Li_i in amorphous GeS<sub>2</sub>, charge +1, mean over cells; DD-PBE0 on r²SCAN geometries (remark: not checked against measurements; a learned potential made the glass; the guest binds to a flaw of the glass in some cells); diffusion barrier for 10 Å of travel starting at the global-minimum site: 0.39 eV